Computed values

Calculations on the recoil ejection of F from the surface of p(2×2)-reconstructed Si(100) slab (initially adsorbate-free, tilted dimers) with F added at a surface density of 6.8 nm⁻² (6.918 eV primary knock-on atom F in the topmost position, 1 F–Si bond to the slab, directed along the normal toward vacuum, 1.18 nm² cell, 0 K, one simulation) with r2SCAN molecular dynamics yield a magnetic moment within the F's atomic spheres (at 6.73 fs) of 0.00 μB, a magnetic moment within the F's atomic spheres (at 14.88 fs) of 0.00 μB, a magnetic moment within the F's atomic spheres (at 25.39 fs) of 0.36 μB, a magnetic moment within the F's atomic spheres (at 36.53 fs) of 0.52 μB and a magnetic moment within the F's atomic spheres (at 53.01 fs) of 0.56 μB. With r2SCAN molecular dynamics, we obtain for the recoil ejection of F from the surface of α-quartz SiO2(0001) with 9.7 F per nm² (8.681 eV primary knock-on atom F in the topmost position, 1 F–Si bond to the slab, directed along the normal toward vacuum, 1.44 nm² cell, 0 K, one simulation) a magnetic moment within the F's atomic spheres (at 5.97 fs) of 0.00 μB, a magnetic moment within the F's atomic spheres (at 13.07 fs) of 0.00 μB, a magnetic moment within the F's atomic spheres (at 22.09 fs) of 0.36 μB, a magnetic moment within the F's atomic spheres (at 33.62 fs) of 0.58 μB, a magnetic moment within the F's atomic spheres (at 47.55 fs) of 0.64 μB and a magnetic moment within the F's atomic spheres (at 63.38 fs) of 0.62 μB. Calculations on the recoil ejection of F from the surface of bare TiN(100) + 16.8 F/nm² (6.123 eV primary knock-on atom F in the topmost position, 1 F–Ti bond to the slab, directed along the normal toward vacuum, 0.71 nm² cell, 0 K, one simulation) with r2SCAN molecular dynamics (remark: the fragment may still share charge with the slab where its flight was stopped) yield a magnetic moment within the F's atomic spheres (at 7.14 fs) of 0.00 μB, a magnetic moment within the F's atomic spheres (at 15.72 fs) of 0.00 μB, a magnetic moment within the F's atomic spheres (at 24.42 fs) of 0.00 μB, a magnetic moment within the F's atomic spheres (at 36.8 fs) of 0.35 μB and a magnetic moment within the F's atomic spheres (at 50.74 fs) of 0.47 μB. Calculations on the recoil ejection of F from the surface of fluorinated monoclinic ZrO2(001), with 7.5 bridging F per nm² (individual trajectory of fluorine recoiling perpendicularly outward from the very top of the slab, initial kinetic energy 8.43 eV, 2 F–Zr bonds to the surface, 0 K, 1.07 nm² cell) with r2SCAN molecular dynamics (remark: the fragment may still share charge with the slab where its flight was stopped) yield a magnetic moment within the F's atomic spheres (at 5.94 fs) of 0.00 μB, a magnetic moment within the F's atomic spheres (at 12.47 fs) of 0.00 μB, a magnetic moment within the F's atomic spheres (at 18.62 fs) of 0.00 μB, a magnetic moment within the F's atomic spheres (at 27.01 fs) of 0.00 μB, a magnetic moment within the F's atomic spheres (at 36.57 fs) of 0.00 μB and a magnetic moment within the F's atomic spheres (at 45.35 fs) of 0.29 μB. Calculations on the recoil ejection of F from the surface of fluorinated α-Al2O3(0001), with 5.1 terminal F and 5.1 bridging F per nm² (8.106 eV primary knock-on atom F in the topmost position, 1 F–Al bond to the slab, directed along the normal toward vacuum, 1.37 nm² cell, 0 K, one simulation) with r2SCAN molecular dynamics yield a magnetic moment within the F's atomic spheres (at 6.21 fs) of 0.00 μB, a magnetic moment within the F's atomic spheres (at 13.74 fs) of 0.00 μB, a magnetic moment within the F's atomic spheres (at 21.71 fs) of 0.31 μB, a magnetic moment within the F's atomic spheres (at 34.32 fs) of 0.54 μB, a magnetic moment within the F's atomic spheres (at 50.98 fs) of 0.65 μB and a magnetic moment within the F's atomic spheres (at 68.98 fs) of 0.66 μB.